First-principles data

Calculations on MgCu2-type Pd2Ba with r2SCAN meta-GGA yield a states at the Fermi level of 0.19 per eV per atom.
With r2SCAN meta-GGA, we obtain for Zn5AuCu4 (space group #123) a mean Bader basin volume (Cu) of 12.8 Å³, a mean Bader basin volume (Au) of 19.4 Å³ and a mean Bader basin volume (Zn) of 12.1 Å³.